At the DFT (r2SCAN) level, ordered AlAs$_{0.25}$Sb$_{0.75}$ (I$\bar{4}$2m) shows a bulk modulus B of 60 GPa.
According to SevenNet-l3i5 (machine-learned potential), Pt$_{2}$PdNi$_{3}$ (P3m1) has a softest optical mode frequency at q = 0 (negative if unstable) of 13.32 cm⁻¹.